Computed values

| Crystal | Case | Theory | Remark | Overall barrier including desorption (largest rise from any state to a later one) [eV] |
|---|---|---|---|---|
| aminated monoclinic HfO2(001), with 3.8 bridging NH2 and 3.8 bridging OH per nm² | etch step *Hf + *OH + HF(g) + HF(g) → *Hf-F + HF(g) + H2O(g) (HF turning OH into H2O, with a second HF as the proton's relay), 1.06 nm² cell | ωB97M-V//r2SCAN+rVV10 | not checked against measurements; no saddle was found; other bonds change too; the surface is metastable, as it has a lower form | 1.87 |